First-principles data

detailed balance with unit sticking on optB88-vdW//rev-vdW-DF2 run on C₂H₂ adsorbed on Al/Cu-terminated η2-CuAl (001) (b < c < a axis convention) (remark: the same calculation in rev-vdW-DF2 missed its lab check on binding energies) finished: log10 of the rate constant for desorption in s⁻¹ at 200 °C = -5.9, log10 of the rate constant for desorption in s⁻¹ at 300 °C = -2.0, log10 of the rate constant for desorption in s⁻¹ at 400 °C = 0.7